Simulation summary

compound; symmetry; theory; formation energy [eV/atom]
CaIrAlO6; P-31c; GGA-PBEsol; -1.84
ZrSnPtS6; P3m1; rev-vdW-DF2; -0.90
Te3Bi4; R-3m; r2SCAN+D3(BJ); -0.19
Hf3GeO8; I-42m; SevenNet-l3i5+D3(BJ) (machine-learned potential); -3.15